With rev-vdW-DF2, we obtain for cyclo[CH₂CHCHCHCHCHCHCH]* on Cu(111) a shortest bond from adsorbate C to surface Cu of 2.18 Å and a longest C-C bond length within the adsorbate of 1.51 Å.